- alpha-Al₂O₃, fluorine incorporated on the oxygen sublattice paired with magnesium incorporated on the aluminum sublattice, charge +1, spin 1/2, about C1 symmetry, nucleus: Al with 6 O at 1.83 to 1.98 Å, 1.88 Å from the atom with the most spin: PBEsol on HSE06 geometries (remark: HSE06, which gave the structure, may spread the hole too far; the isotropic part lacks core polarization) ²⁷Al Fermi contact coupling A_iso -14.1 MHz, ²⁷Al anisotropic hyperfine constant b (A∥ = a + 2b) 0.33 MHz
- adsorbed SiCl₄ on tetragonal WSi₂(112) (Si termination, Si precoverage 14.5 nm⁻²), 1.24 nm² cell: RPBE//rev-vdW-DF2 (remark: the same calculation in rev-vdW-DF2 missed its lab check on clean surfaces; an adsorbed state may be short-lived; the search may have missed a lower arrangement of the layer) adsorption energy, with more negative values meaning stronger binding 0.24 eV, adsorption energy difference from the bare surface (positive if weaker) 0.02 eV
- distorted, bare (100) slab of cubic TaN, C atom (bonded to 3 H and C; one of 6 alike) of intact adsorbed W(NtBu)2(NMe2)2, coverage 0.65 per nm²: RPBE ΔSCF on r2SCAN+rVV10 geometries (remark: not checked against measurements; the thin slab distorts; the surface is metastable, as it has a lower form; the slab is probably too thin, so it may be 0.4 eV off; at best metastable, as a reacted form is lower; a bond of the surface opens; the hole is probably overscreened in this small cell; a charge-transfer final state, so the main line may lie higher) core-level C 1s binding-energy shift (relative to C bonded to 3 H and C in gaseous W(NtBu)2(NMe2)2, after adding the adsorbate-free surface's work function) -0.79 eV
- Bi_3 adsorbed on 4H-SiC(0001) precovered with 1 ML of H (one atop each topmost Si), unreacted with the surface: r2SCAN+rVV10 (remark: this method missed its lab check) energy of the non-flat (heaped or upright) geometry referenced to the flat-lying geometry 0.10 eV
- surface reaction CH₃OH(ads) → CH₃(ads) + OH(ads) on CO-covered Ru(101̄5) (8.9 CO per nm²), 1.35 nm² cell: harmonic transition-state theory on optB88-vdW//rev-vdW-DF2 (remark: the same calculation in rev-vdW-DF2 missed its lab check on clean surfaces' barriers; the layer rearranges into a higher form than its reference, and a lower one may exist; the search may have missed a lower arrangement of the layer) log10 k_f(200 °C) in s⁻¹ -1.4, log10 k_f(300 °C) in s⁻¹ 1.2, log10 k_f(400 °C) in s⁻¹ 3.1, log10 of the site-normalized backward rate constant in s⁻¹ at unit coverages, 300 °C -2.4, base-10 logarithm of the reaction probability per incident gas molecule at 300 °C, if not blocked by the layer -8.5
- zircon (ZrSiO₄), indium interstitial defect, in the lowest form on its migration path: HSE06 (remark: not checked against measurements) Ω_rel for q = +1 with E_F at the valence-band maximum 19.3 Å³, relaxation volume at charge +1, Fermi level at the bottom of the conduction band 23.7 Å³
- bare Ir(111) surface, band of the antisymmetric C-H stretch of CH3 bonded to C (4 modes per cell) at the reacting site after the step ZnEt* → Zn* + Et* (earlier: ZnEt2 dissociates at its bond to Et), 1.0 nm² cell: r2SCAN+rVV10 (remark: the product may have lower forms) mean bond distance of the stretching bonds 1.099 Å
- PFO(a) → PF(a) + O(a) on the Pt(111) facet: r2SCAN+rVV10//rev-vdW-DF2 (remark: the same calculation in rev-vdW-DF2 missed its lab check) E_TS − E_IS, with the adsorbed reactant as initial state 1.97 eV
- β-Si₃N₄(0001) surface with 6.0 NH₂ and 6.0 NH groups per nm², O atom (in a molecule with no bond to the surface; bonded to C and Si; one of 4 alike) of intact adsorbed Si(OEt)4, coverage 0.67 per nm²: PBEsol ΔSCF on r2SCAN+rVV10 geometries (remark: not checked against measurements) ΔBE(O 1s) vs. O bonded to C and Si in TEOS(g) -0.55 eV
- amorphous In-Zn oxide (In:Zn = 1:5), O atom (of a hydroxyl; neighbours Zn at 1.99 Å (which has 4 O), Zn at 2.04 Å (4 O), Zn at 2.10 Å (5 O); H at 0.966 Å; 0.97 Å from the defect) at interstitial H (charge +1; as a hydroxyl; nearest metals Zn at 2.3 Å, Zn at 2.4 Å, Zn at 2.4 Å, Zn at 2.5 Å and Zn at 2.9 Å): r2SCAN with half a core hole (remark: such values missed their lab check; a learned potential made the glass; includes a lasting rearrangement of the glass) O K-edge absorption onset shift relative to the same atom without the defect 2.25 eV, O K-edge XANES centroid shift (same atom, with defect minus without) 1.56 eV
- gaseous F: ωB97M-V//ωB97X-D3(BJ) 2S + 1 of the lowest-energy spin state 2
- perovskite SrZrO3 with 1 In for Zr and 1 F for O in 8 formula units, lowest arrangement found, stress-free, space group P1: r2SCAN+rVV10 (remark: not checked against measurements) largest O displacement magnitude u_max from ideal positions 0.58 Å, largest F displacement magnitude u_max from ideal positions 0.55 Å